First-principles data

When the gas-phase reaction [LiBr]2 → 2 LiBr is calculated with ωB97M(2)//PBE0-D3(BJ), the ΔH_diss(298 K) is 199.0 kJ/mol.
We ran r2SCAN-D4//PBE0-D3(BJ) on the gas-phase reaction [Nb(OH)5]2 → 2 Nb(OH)5 (remark: not checked against measurements) and found that its ΔH_diss(298 K) is 136.0 kJ/mol.